Simulation summary

formula  space group  case  theory  calculated electronic band gap [eV]
O2PbZn  P4/nmm, tetragonal  -  PBE0  2.41
AlO3Sc  R3c, rhombohedral  on the lattice of InAlO3  RPBE  4.65